Computed values

La2SbTe2 (Ibam), (310) surface by r2SCAN+rVV10 => work function 3.9 eV
BeNb4Si (#124), (101)-oriented surface by r²SCAN => work function 3.9 eV
Pb2SbF (#166), (0001)-oriented surface by r2SCAN+rVV10 => work function 3.9 eV
Cr2VC (#63), (131)-oriented surface, NM calculation by r²SCAN => work function 4.3 eV